Rh2O3(II)-type indium oxide(010) surface, 5.5-Å-thick slab
functional: BLYP
remark: doubtful: it includes the strain energy of another functional's geometry
surface energy per unit area: 1.07 J m⁻²

tetragonal ordered W$_{0.5}$Mo$_{0.5}$Ge$_{0.5}$Si$_{1.5}$ (#99), +2% biaxial strain in the (001) plane
functional: rev-vdW-DF2
density of states within about 0.4 eV of the Fermi energy: 0.174 states/eV per atom